Calculated properties

Calculations on the gas-phase ligand exchange Ti(CH3)2Cp2 + Si2H6 → TiH(CH3)Cp2 + CH3SiH2SiH3 with transition-state theory with Eckart tunneling on ωB97M-V//ωB97X-D3(BJ) (remark: not checked against measurements) yield a log10(k_∞/cm³ molecule⁻¹ s⁻¹) at 100 °C of -34.2, a log10(k_∞/cm³ molecule⁻¹ s⁻¹) at 200 °C of -30.3, a log10(k_∞/cm³ molecule⁻¹ s⁻¹) at 300 °C of -27.8 and a log10(k_∞/cm³ molecule⁻¹ s⁻¹) at 400 °C of -25.9.
Calculations on the gas-phase protolysis Sn(CH3)2(NH2)2 + NH3 → Sn(CH3)(NH2)3 + CH4 with transition-state theory with Eckart tunneling on ωB97M-V//ωB97X-D3(BJ) (remark: this method missed its lab check on rates) yield a log10(k_∞/cm³ molecule⁻¹ s⁻¹) at 100 °C of -35.4, a log10(k_∞/cm³ molecule⁻¹ s⁻¹) at 200 °C of -30.9, a log10(k_∞/cm³ molecule⁻¹ s⁻¹) at 300 °C of -27.8 and a log10(k_∞/cm³ molecule⁻¹ s⁻¹) at 400 °C of -25.6.
Calculations on the vapor-phase conversion of SiHBr₃ and AlH₃ into SiH₂Br₂ and AlH₂Br by exchange of ligands with transition-state theory with Eckart tunneling on PBE0-D3(BJ)//ωB97X-D3(BJ) (remark: not checked against measurements; overstated, as the saddle lies below the reactants) yield a log10(k_∞/cm³ molecule⁻¹ s⁻¹) at 100 °C of -13.0, a log10(k_∞/cm³ molecule⁻¹ s⁻¹) at 200 °C of -13.1, a log10(k_∞/cm³ molecule⁻¹ s⁻¹) at 300 °C of -13.2 and a log10(k_∞/cm³ molecule⁻¹ s⁻¹) at 400 °C of -13.2.
With transition-state theory with Eckart tunneling on r²SCAN-D4//ωB97X-D3(BJ), we obtain for the gas-phase protolysis Ni(dmap)2 + N2H4 → Ni(NH2NH)(dmap) + Hdmap (Hdmap: 1-dimethylamino-2-propanol, dmap: 1-dimethylamino-2-propoxide) (remark: the same calculation in ωB97M-V missed its lab check on rates; spin-contaminated; part of the path wasn't followed, so the barrier may be higher) a log10(k_∞/cm³ molecule⁻¹ s⁻¹) at 100 °C of -22.5, a log10(k_∞/cm³ molecule⁻¹ s⁻¹) at 200 °C of -20.8, a log10(k_∞/cm³ molecule⁻¹ s⁻¹) at 300 °C of -19.6 and a log10(k_∞/cm³ molecule⁻¹ s⁻¹) at 400 °C of -18.8.
With transition-state theory with Eckart tunneling on PBE0-D3(BJ)//ωB97X-D3(BJ), we obtain for the vapor-phase abstraction reaction of Ga(C₂H₅)₃ with fluorine atoms producing Ga(CH₃CH)(C₂H₅)₂ and HF (remark: in ωB97M-V at 300 °C it's limited by collisions, so only an upper bound; overstated, as the saddle lies below the reactants; the pair may be trapped as a complex) a log10(k_∞/cm³ molecule⁻¹ s⁻¹) at 100 °C of -9.3, a log10(k_∞/cm³ molecule⁻¹ s⁻¹) at 200 °C of -9.2, a log10(k_∞/cm³ molecule⁻¹ s⁻¹) at 300 °C of -9.2 and a log10(k_∞/cm³ molecule⁻¹ s⁻¹) at 400 °C of -9.1.
Calculations on the gas-phase abstraction Cu(hfac)(vtms) + CH3 → Cu(Si(CH2)(CH3)2(CHCH2))(hfac) + CH4 (hfac: hexafluoroacetylacetonate, vtms: vinyltrimethylsilane, SiC5H12) with transition-state theory with Eckart tunneling on PBE0-D3(BJ)//ωB97X-D3(BJ) (remark: not checked against measurements) yield a log10(k_∞/cm³ molecule⁻¹ s⁻¹) at 100 °C of -17.4, a log10(k_∞/cm³ molecule⁻¹ s⁻¹) at 200 °C of -16.8, a log10(k_∞/cm³ molecule⁻¹ s⁻¹) at 300 °C of -16.3 and a log10(k_∞/cm³ molecule⁻¹ s⁻¹) at 400 °C of -15.9.
With transition-state theory with Eckart tunneling on PBE0-D3(BJ)//ωB97X-D3(BJ), we obtain for the gas-phase oxidative addition of GeH₄ to RhCl(CO)₂ to form RhH(GeH₃)Cl(CO)₂ (remark: the same calculation in ωB97M-V missed its lab check on rates; in ωB97M-V at 300 °C it's limited by collisions, so only an upper bound; overstated, as the saddle lies below the reactants; may be far slower at low pressure) a log10(k_∞/cm³ molecule⁻¹ s⁻¹) at 100 °C of -9.5, a log10(k_∞/cm³ molecule⁻¹ s⁻¹) at 200 °C of -9.5, a log10(k_∞/cm³ molecule⁻¹ s⁻¹) at 300 °C of -9.4 and a log10(k_∞/cm³ molecule⁻¹ s⁻¹) at 400 °C of -9.5.
Calculations on the gas-phase ligand exchange Sc(Me-amd)Cp2 + SiH2Cl2 → ScCp2Cl + SiH2ClN(C(CH3)(NCH3))(CH3) (Me-amd: N,N'-dimethylacetamidinate) with transition-state theory with Eckart tunneling on r²SCAN-D4//ωB97X-D3(BJ) (remark: not checked against measurements) yield a log10(k_∞/cm³ molecule⁻¹ s⁻¹) at 100 °C of -20.7, a log10(k_∞/cm³ molecule⁻¹ s⁻¹) at 200 °C of -20.0, a log10(k_∞/cm³ molecule⁻¹ s⁻¹) at 300 °C of -19.5 and a log10(k_∞/cm³ molecule⁻¹ s⁻¹) at 400 °C of -19.2.
With transition-state theory with Eckart tunneling on PW6B95-D3(BJ)//ωB97X-D3(BJ), we obtain for the gas-phase oxidative addition of CH₄ to RhCl₃ to form RhH(CH₃)Cl₃ (remark: the same calculation in ωB97M-V missed its lab check on rates; a ground state's spin is unsure; a lower saddle may exist; needs a change of spin, so may be far slower; may be far slower at low pressure; a path in another spin may be far faster) a log10 k (k in cm³ molecule⁻¹ s⁻¹, 100 °C, triplet path, high-pressure limit) of -28.1, a log10 k (k in cm³ molecule⁻¹ s⁻¹, 200 °C, triplet path, high-pressure limit) of -24.7, a log10 k (k in cm³ molecule⁻¹ s⁻¹, 300 °C, triplet path, high-pressure limit) of -22.4 and a log10 k (k in cm³ molecule⁻¹ s⁻¹, 400 °C, triplet path, high-pressure limit) of -20.8.
Calculations on the vapor-phase conversion of GaH₂(CH₃) and AlH₃ into GaH₃ and AlH₂(CH₃) by exchange of ligands with transition-state theory with Eckart tunneling on CCSD(T)//ωB97X-D3(BJ) (remark: not checked against measurements; overstated, as the saddle lies below the reactants; the pair may be trapped as a complex; its basis overbinds saddles with such heavy atoms, so the barrier is probably too low) yield a log10(k_∞/cm³ molecule⁻¹ s⁻¹) at 100 °C of -9.4, a log10(k_∞/cm³ molecule⁻¹ s⁻¹) at 200 °C of -9.6, a log10(k_∞/cm³ molecule⁻¹ s⁻¹) at 300 °C of -10.0 and a log10(k_∞/cm³ molecule⁻¹ s⁻¹) at 400 °C of -10.4.
With transition-state theory with Eckart tunneling on r²SCAN-D4//ωB97X-D3(BJ), we obtain for the gas-phase protolysis BBrI2 + HI → BI3 + HBr (remark: the same calculation in ωB97M-V missed its lab check on rates) a log10(k_∞/cm³ molecule⁻¹ s⁻¹) at 100 °C of -24.3, a log10(k_∞/cm³ molecule⁻¹ s⁻¹) at 200 °C of -22.0, a log10(k_∞/cm³ molecule⁻¹ s⁻¹) at 300 °C of -20.5 and a log10(k_∞/cm³ molecule⁻¹ s⁻¹) at 400 °C of -19.5.
Calculations on gas-phase silyl group transfer between TaI₅ and SiHCl₃ producing Ta(SiCl₃)I₄ and HI with transition-state theory with Eckart tunneling on PBE0-D3(BJ)//ωB97X-D3(BJ) (remark: not checked against measurements) yield a log10(k_∞/cm³ molecule⁻¹ s⁻¹) at 100 °C of -29.5, a log10(k_∞/cm³ molecule⁻¹ s⁻¹) at 200 °C of -26.6, a log10(k_∞/cm³ molecule⁻¹ s⁻¹) at 300 °C of -24.8 and a log10(k_∞/cm³ molecule⁻¹ s⁻¹) at 400 °C of -23.4.